Calculated properties

1. Ni2Al3 in P-3m1, zirconium diffusion via vacancies, substitutional on the Ni site, paired with a Ni vacancy, chemical potentials limited by the elemental phases or spontaneous vacancy formation, competing compounds neglected: RPBE on r2SCAN geometries (remark: the same calculation in r2SCAN missed its lab check; an upper bound; diffusion in real samples may be far faster) Ea for diffusion, equilibrium cv, Ni-rich 3.66 eV, Ea for diffusion, equilibrium cv, Al-rich 2.17 eV
2. NH2 on (2×2)-reconstructed GaAs(100) with one H per surface As dimer, non-dissociative adsorption, θ = 0.78 nm⁻²: RPBE-D3//r2SCAN+rVV10 (remark: not checked against measurements; a self-trapped state could be lower; the gap nearly closes, so it's sensitive to the cell and method; at best metastable, as a reacted form is lower in r2SCAN+rVV10) ΔE_ads (negative means binding) -1.18 eV
3. amorphous In-Ga-Zn-O (In:Ga:Zn = 3:2:1), O atom (bonded to 2 In, 1 Ga and 1 Zn at 1.94 to 2.20 Å), quenched structure 3, no defects: HSE06 on r2SCAN geometries (remark: such values missed their lab check; a learned potential made the glass) ¹⁷O QCC (C_Q) -2.72 MHz
4. thermal ALD MoSi2 (substrate: hexagonal MoSi2(10-11), termination: Si, pulse order: MoOCl4, Si3H8), doses: 10 Pa for 2 s then 100 Pa for 10 s, with 5 s purges: a mean-field microkinetic model on optB88-vdW//rev-vdW-DF2 (worse than guessing on published processes) (remark: this model missed its lab check; some by-products' volatility is assumed; saturation is unsure, as dense layers rebuild the surface; a dose's limit may be the assumed depth at some temperatures) lower limit of the ALD temperature window (scanned from 50 to 400 °C) 375 °C, upper bound of the ALD temperature window, 50–400 °C scan 400 °C
5. osmium monosilicide (OsSi) in Pm-3m, free-standing [110] nanowire (d = 0.56 nm), Os4Si4 per period, 8 atoms in total: PBEsol on rescaled r2SCAN geometries g(EF), electronic density of states per atom at the Fermi level 0.911 states/(eV atom)
6. monoclinic HfO2(-111) surface, hydroxylated to 2.3 terminal OH nm⁻² and 2.3 bridging OH nm⁻², with 2.3 H2O nm⁻², reaction O-H* + AlMe2(OiPr) → O-AlMe(OiPr)* + CH4 (first ligand exchange), in-plane supercell area 1.31 nm²: r2SCAN+rVV10 (remark: this method missed its lab check on barriers) energy of the transition state above the separated reactants -1.88 eV, Eb,rev referenced to the adsorbed products 2.39 eV
7. TiN/Al0.67Sc0.33N/TiN stack in short circuit ((0001)-oriented wurtzite film, Ti-terminated (111) electrodes), 8 cation planes thick, ordered alloy with zigzag chains of the rarer cation, rock-salt TiN strained to fit the film, single domain, with Al in place of the metal of the electrode's first plane at its top interface: LDA on r2SCAN+rVV10 geometries (remark: not checked against measurements; the electrode is strained by up to 5.6%; an interface reacted) shift in the average of the top and bottom electron barriers on switching the polarization from down to up 0.01 eV, areal energy difference ΔE/A (polarised up minus polarised down) -1.32 J m⁻²
8. reduced-density amorphous InGaZnO4 (ρ = 4.75 g cm⁻³), O vacancy with two H 3.0 Å away (charge +1; as H2; the missing O was bonded to 1 Ga and 2 Zn; the metals nearest to the vacant site are Ga at 1.8 Å, Zn at 2.6 Å, Zn at 2.8 Å, In at 3.1 Å and Ga at 3.7 Å): HSE06 on r2SCAN geometries (remark: not checked against measurements; a learned potential made the glass; the structure isn't a minimum in HSE06; this form is never the stable one in HSE06) rms EPR linewidth ΔB_rms (whole pattern, In, Ga and H hyperfine structure) 121.3 mT, standard deviation σ of the entire In, Ga and H hyperfine pattern in ESR after removing the nucleus with the largest contribution 2.6 mT, fractional spin participation ratio in a supercell of approximately 170 atoms 0.022
9. otherwise adsorbate-free Ge(001)-2×1 at −1.5% in-plane strain, reaction SiH2Cl* → SiH2* + Cl* (decomposition of an adsorbed fragment; the group's Cl moves to a surface Ge atom that is three or more bonds from its site, and its Si atom bonds to a surface Ge atom that is two bonds from its site) at the two atoms of one dimer (Ge-SiH2Cl and Ge-Cl), in-plane supercell area 2.48 nm²: transition-state theory on HSE06-D3(BJ)//r2SCAN+rVV10 (remark: r2SCAN+rVV10 missed its lab check on barriers; a state with two lone dangling bonds may have a lower, spin-polarized form; the reference surface relaxed to a lower form) log10[k(300 °C)/s⁻¹] 2.0, log10[k(400 °C)/s⁻¹] 3.6, log10[k(500 °C)/s⁻¹] 4.7
10. bare Cu(111), Ru atom (bonded to 8 C, and to Cu of the surface) of intact adsorbed RuCpEt(CO)2, coverage 1.14 per nm²: r2SCAN+rVV10 shortest Ru–C bond 1.97 angstrom, Ru-C bond length (max) 2.38 angstrom, length of the Ru-Cu bond to the substrate 3.01 angstrom, height relative to the topmost heavy atom of the surface before adsorption 2.6 angstrom
11. monoclinic P21/c Hf0.5Zr0.5O2 co-doped with Ba (6.25%) and Nb (12.5%) on the cation sublattice, relaxed lattice parameters and positions (zero stress), one Hf13Zr13Nb4Ba2O64 SQS, no configurational averaging: r2SCAN+rVV10 (remark: not checked against measurements; the monoclinic phase is strongly distorted) average high-frequency dielectric constant ε∞ 4.83
12. gaseous Co(acac)(C2H4), name: (acetylacetonato)(ethylene)cobalt: ωB97M-V without VV10//ωB97X-D3(BJ) net dipole moment 0.99 D
13. CH2CCH2(ads) → CH2CCH(ads) + H(ads) on the Co(0001) surface: RPBE//rev-vdW-DF2 (remark: the program warned about an electronic state; the saddle is mainly another motion than the bond's breaking) activation barrier relative to the adsorbed reactant 0.29 eV
14. a 5-atom Ru cluster on monolayer MoTe2, lowest form found, unreacted with the surface: DFT-PBEsol (remark: the same calculation in r2SCAN+rVV10 missed its lab check; rests on an intact structure that is metastable against reacting with the surface) excess energy per atom relative to the bulk metal 2.82 eV, Eb/n relative to isolated gas-phase atoms (positive = bound) 4.95 eV, energy required to break up into separate 3- and 2-atom clusters on the surface 3.85 eV
15. wurtzite GaN in P63mc, F on N's site next to Mn on Ga's site, charge -1, spin 5/2, about C1 symmetry, nucleus: Ga with 3 N at 1.96 to 2.03 Å and 1 F at 2.13 Å, 3.17 Å from the atom with the most spin: PBEsol on HSE06 geometries (remark: the isotropic part lacks core polarization) A_iso(⁶⁹Ga) 37.5 MHz, axial hyperfine coupling constant b of ⁶⁹Ga (with A∥ = a + 2b) 1.44 MHz
16. carborundum (SiC) in P63mc, O_C at the C core of the vacancy-type Frank partial dislocation, 4H, 1/4[0001] Burgers vector, ⟨11-20⟩ line, (0001) fault, lowest core configuration found, one defect per 12.3 Å of dislocation line: HSE06 on r2SCAN geometries (remark: not checked against measurements) lowest-formation-energy charge state in the dislocation core, EF at midgap 1 e, equilibrium charge state q in the bulk for EF = E_VBM + Eg/2 2 e, ε(+1/0) − E_VBM,bulk at the core 1.60 eV, charge transition level ε(+2/+1) in the bulk, relative to the VBM 2.12 eV, charge transition level ε(+1/0) in the bulk, relative to the VBM 2.33 eV